Compound, Case, Theory, Remark, Result
the reaction Ru(hfac)2(CO)2* → Ru(CF3C(O)CC(CF3)O)(hfac)(CO)2* + H* on Ru(0001) precovered with 3.8 NH per nm², "1.59 nm² cell, hfac: hexafluoroacetylacetonate", rev-vdW-DF2, this method missed its lab check on clean surfaces' barriers, "energy barrier for the surface reaction from the adsorbed initial state 0.95 eV; transition-state energy relative to that on the clean surface, both referenced to the gas phase 0.26 eV"
N2* dissociation to 2 N* on NH/Ir(211) at a coverage of 9.1 NH/nm², lateral cell area: 1.09 nm², RPBE//rev-vdW-DF2, "the layer rearranges into a higher form than its reference, and a lower one may exist; the barrier may be too high, as the path starts above the reactants' lowest state; the reactant is unbound in this method, so this means little", energy barrier for the surface reaction from the adsorbed initial state 3.06 eV
reaction Co(iPr-dad)2* → Co(iPr-dad)* + iPr-dad* on Si-terminated CoSi2(111) precovered with 2.0 N(CH3)2 per nm², "1.49 nm² cell, iPr-dad: 1,4-diisopropyl-1,4-diazabutadiene", RPBE//rev-vdW-DF2, "the barrier may be too high, as the path starts above the reactants' lowest state; DFT didn't follow the whole path; the reactant is unbound in this method, so this means little", energy barrier for the surface reaction from the adsorbed initial state 3.54 eV
reaction Rh(C2H4)2(Cp)* → Rh(C2H4)(Cp)* + C2H4* on Rh(211) precovered with 7.9 NH per nm², lateral cell area: 1.78 nm², rev-vdW-DF2, "this method missed its lab check on clean surfaces' barriers; the layer rearranges into a higher form than its reference, and a lower one may exist", energy barrier for the surface reaction from the adsorbed initial state 0.94 eV
SiHBr_ads → SiH_ads + Br_ads on silicon-terminated Mo5Si3(110), -, optB88-vdW//rev-vdW-DF2, the same calculation in rev-vdW-DF2 missed its lab check, energy barrier for the surface reaction from the adsorbed initial state 0.55 eV
the reaction CH3C* → CH2C* + H* on Al/Cu-terminated η2-CuAl(001) (axes b < c < a), -, rev-vdW-DF2, this method missed its lab check, energy barrier for the surface reaction from the adsorbed initial state 1.28 eV
the reaction MoOF4* → MoOF3* + F* on Mo(110) precovered with 10.7 H per nm², 1.12 nm² cell, RPBE//rev-vdW-DF2, the saddle is mainly another motion than the bond's breaking, "energy barrier for the surface reaction from the adsorbed initial state 0.32 eV; energy of the activated complex relative to the reactant in the gas phase -1.02 eV; transition-state energy relative to that on the clean surface, both referenced to the gas phase 0.62 eV"
reaction MoH2Cp2* → MoH2(Cp)* + (Cp)* on Si-terminated tetragonal MoSi2(112) precovered with 4.8 CH3 per nm², lateral cell area: 1.65 nm², RPBE//rev-vdW-DF2, "the surface itself rearranges; the layer rearranges into a higher form than its reference, and a lower one may exist; DFT didn't follow the whole path; the reactant is unbound in this method, so this means little", energy barrier for the surface reaction from the adsorbed initial state 4.39 eV
reaction Ti(CH3)Cl3* → Ti(CH3)Cl2* + Cl* on Al-terminated γ-TiAl(110) precovered with 8.8 Cl per nm², lateral cell area: 1.37 nm², rev-vdW-DF2, "this method missed its lab check on clean surfaces' barriers; the surface itself rearranges; the layer rearranges into a lower form than its reference; an adsorbed state may be short-lived; counts from the reactant's rearranged layer; the top may be too high, as its layer is in a higher form than the reactant's; the search may have missed a lower arrangement of the layer; may include a further rebuilding of the surface; the layer is metastable; only an estimate, as no saddle converged", energy barrier for the surface reaction from the adsorbed initial state 2.66 eV
reaction Rh(CH2CHCH2)(CO)2* → Rh(CH2CCH2)(CO)2* + H* on Si-terminated MnP-type RhSi(011) (axes b < a < c) precovered with 12.6 H per nm², lateral cell area: 1.58 nm², RPBE//rev-vdW-DF2, "the layer rearranges into a higher form than its reference, and a lower one may exist; the barrier may be too low, as DFT didn't follow the whole path; the reactant is unbound in this method, so this means little", energy barrier for the surface reaction from the adsorbed initial state 1.86 eV
the reaction SiH2I2* → SiHI2* + H* on Si-terminated PtSi(011) (axes b < a < c) precovered with 5.1 F per nm², 1.58 nm² cell, rev-vdW-DF2, this method missed its lab check on clean surfaces' barriers; it may split as it lands, energy barrier for the surface reaction from the adsorbed initial state 0.45 eV
COOH* dissociation into CO* and OH* on the Al/Ru-terminated RuAl(110) surface, -, optB88-vdW//rev-vdW-DF2, the same calculation in rev-vdW-DF2 missed its lab check; the saddle is mainly another motion than the bond's breaking, energy barrier for the surface reaction from the adsorbed initial state 0.43 eV
splitting of surface-bound C6H6 into surface-bound cyclo[CCHCHCHCHCH] and one H adatom on the (111) face of platinum, -, rev-vdW-DF2, this method missed its lab check, energy barrier for the surface reaction from the adsorbed initial state 1.54 eV; energy of the activated complex relative to the reactant in the gas phase -0.51 eV
the reaction Sc(Me-amd)Cp2* → Sc(CH3NC(CH3)NCH2)Cp2* + H* on Al/Sc-terminated Al3Sc(111) precovered with 2.0 Me-amd per nm², "2.03 nm² cell, Me-amd: N,N'-dimethylacetamidinate", r²SCAN+rVV10//rev-vdW-DF2, the same calculation in rev-vdW-DF2 missed its lab check on clean surfaces' barriers, energy barrier for the surface reaction from the adsorbed initial state 1.46 eV; energy of the activated complex relative to the reactant in the gas phase 0.56 eV
CH3NC(CH3)NCH* dissociation to CH3NC(CH3)NC* + H* at the (0001) surface of cobalt, -, optB88-vdW//rev-vdW-DF2, the same calculation in rev-vdW-DF2 missed its lab check, energy barrier for the surface reaction from the adsorbed initial state 1.11 eV
the reaction Hf(NH3)I* → Hf(NH3)* + I* on Hf/N-terminated HfN(100), -, rev-vdW-DF2, this method missed its lab check; the top lies below the separated reactants or products, energy barrier for the surface reaction from the adsorbed initial state 0.34 eV
reaction ScCp3* → ScCp2* + (Cp)* on Sc/Si-terminated ScSi(010) (axes c < a < b), -, optB88-vdW//rev-vdW-DF2, "the same calculation in rev-vdW-DF2 missed its lab check; an adsorbate's ring lies on the surface, and has nearly left its metal; only an estimate, as no saddle converged", energy barrier for the surface reaction from the adsorbed initial state 0.02 eV
the reaction Al(CH3CH(CH2)CH3)3* → Al(CH3CH(CH2)CH3)2* + CH3CH(CH2)CH3* on Al/Ni-terminated NiAl(110) precovered with 1.2 acac per nm², "1.64 nm² cell, acac: acetylacetonate", r²SCAN+rVV10//rev-vdW-DF2, the same calculation in rev-vdW-DF2 missed its lab check on clean surfaces' barriers; the saddle has no imaginary mode on a rigid slab, energy barrier for the surface reaction from the adsorbed initial state 0.23 eV; energy of the activated complex relative to the reactant in the gas phase -1.26 eV
the reaction W(CH3)6* → W(CH3)5* + CH3* on Si-terminated tetragonal WSi2(112) precovered with 14.5 Si per nm², 1.24 nm² cell, r²SCAN+rVV10//rev-vdW-DF2, the same calculation in rev-vdW-DF2 missed its lab check on clean surfaces' barriers; an adsorbed state may be short-lived; the search may have missed a lower arrangement of the layer, energy barrier for the surface reaction from the adsorbed initial state 0.69 eV
AlH(CH3)* → AlH* + CH3* step on Al-terminated D0₂₃ ZrAl3(110), -, RPBE//rev-vdW-DF2, -, energy barrier for the surface reaction from the adsorbed initial state 0.63 eV
dissociation of SiH3N(CH3)2* into SiH2N(CH3)2* and H* on the Si-terminated TaSi2(10-12) surface precovered with 11.8 Si atoms/nm², lateral cell area: 1.53 nm², rev-vdW-DF2, this method missed its lab check on clean surfaces' barriers; the saddle has no imaginary mode on a rigid slab, energy barrier for the surface reaction from the adsorbed initial state 0.62 eV; energy of the activated complex relative to the reactant in the gas phase -0.46 eV
the reaction CH2CNH* → CH2CN* + H* on Ni/Si-terminated NiSi(010) (axes b < a < c), -, RPBE//rev-vdW-DF2, -, energy barrier for the surface reaction from the adsorbed initial state 1.38 eV; energy of the activated complex relative to the reactant in the gas phase -0.54 eV
decomposition of adsorbed SiBr2Cl2 to adsorbed SiBrCl2 and adsorbed Br on silicon-terminated HfSi(210) (indexed with b < c < a), -, RPBE//rev-vdW-DF2, "the reactant is unbound in this method, so this means little", energy barrier for the surface reaction from the adsorbed initial state 0.30 eV
reaction Ti(N(CH3)2)3(Cp)* → Ti(cyclo[CCHCHCHCH])(N(CH3)2)3* + H* on Si-terminated C54-TiSi2(111) precovered with 8.8 Si per nm², lateral cell area: 1.82 nm², optB88-vdW//rev-vdW-DF2, "the same calculation in rev-vdW-DF2 missed its lab check on clean surfaces' barriers; the search may have missed a lower arrangement of the layer; the barrier may be too low, as DFT didn't follow the whole path", energy barrier for the surface reaction from the adsorbed initial state 1.18 eV; energy of the activated complex relative to the reactant in the gas phase -0.41 eV
AlI4(ads) → AlI3(ads) + I(ads) on Al/Cu-terminated θ-CuAl2(101), -, RPBE//rev-vdW-DF2, -, energy barrier for the surface reaction from the adsorbed initial state 0.34 eV
reaction NiCl* → Ni* + Cl* on Ni-terminated δ-Ni2Si(100) (axes b < a < c) precovered with 15.3 Si per nm², lateral cell area: 1.05 nm², rev-vdW-DF2, "this method missed its lab check on clean surfaces' barriers; a bond is so stretched that an adsorbate may be little more than its pieces; the barrier may be far too high, as the path may not begin at the reactant's lowest pose", energy barrier for the surface reaction from the adsorbed initial state 0.55 eV
reaction CH3C(C)C(C)CH3* → 2 CH3CC* on Ru/Si-terminated CsCl-type RuSi(110) precovered with 14.4 Si per nm², lateral cell area: 0.97 nm², RPBE//rev-vdW-DF2, "the surface itself rearranges; the layer rearranges into a higher form than its reference, and a lower one may exist; the barrier may be too low, as DFT didn't follow the whole path", energy barrier for the surface reaction from the adsorbed initial state 3.13 eV
bond cleavage in Mo(NH3)P(PF3)2* yielding Mo(NH3)(PF3)2* and P* on the Mo/N-terminated (001) facet of β-phase Mo2N, -, optB88-vdW//rev-vdW-DF2, "the same calculation in rev-vdW-DF2 missed its lab check; only an estimate, as no saddle converged", energy barrier for the surface reaction from the adsorbed initial state 0.22 eV
reaction Co(iPr-amd)2* → Co(iPr-amd)* + iPr-amd* on Co/Si-terminated CoSi(100) precovered with 1.9 N(CH3)2 per nm², "1.56 nm² cell, iPr-amd: N,N'-diisopropylacetamidinate", r²SCAN+rVV10//rev-vdW-DF2, "the same calculation in rev-vdW-DF2 missed its lab check on clean surfaces' barriers; the energy of spin polarization is rev-vdW-DF2's; close to its periodic image, so may depend on the cell's size; the barrier may be far too high, as the path may not begin at the reactant's lowest pose; the surface itself rearranges; the layer rearranges into a higher form than its reference, and a lower one may exist; only an estimate, as no saddle converged; the slab's lower magnetic state isn't used; may be off by tenths of an eV, from the treatment of spin; may be bound too weakly, as this method favours another spin", energy barrier for the surface reaction from the adsorbed initial state 2.49 eV
CH3OH_ads → CH3O_ads + H_ads on aluminum-terminated Ni2Al3(10-11), -, RPBE//rev-vdW-DF2, -, energy barrier for the surface reaction from the adsorbed initial state 0.32 eV; energy of the activated complex relative to the reactant in the gas phase -0.14 eV